Calculated properties

With PBEsol, we obtain for the band of the rock of CH3 bonded to Si (mixed with the antisymmetric Si-C stretch of CH3 bonded to Si; the 2nd highest in wavenumber of 3 such; 2 modes per cell) at the reacting site after the step O-H* + SiMe3(NMe2) → O-SiMe3* + HNMe2 on 2×1-reconstructed (100) face of silicon with each row consisting of identically oriented OH–Si–Si–H dimers (1.2 nm² cell) (remark: not checked against measurements; the product may have lower forms; rough, from few k-points) an IR intensity per cell summed over both in-plane directions of 58 km/mol.

Calculations on the band of the Si-O stretch of OH bonded to Hf and Si (mixed with the motion of the slab's own bonds; one mode per cell) at the reacting site after the step Hf-O-H* + SiCl4 → Hf-O-SiCl3* + HCl (earlier: HfCl4 binds at O-H and loses Cl as HCl, then H2O replaces the grafted group's Cl with OH, releasing HCl (three times)) on hydroxylated α-cristobalite SiO2(101) (single silanols, 4.9 OH/nm²) (1.6 nm² cell) with PBEsol (remark: not checked against measurements; a dipole slope is far from the other methods'; the product may have lower forms) yield a per-cell infrared absorption intensity for light polarized normal to the surface of 43 km/mol.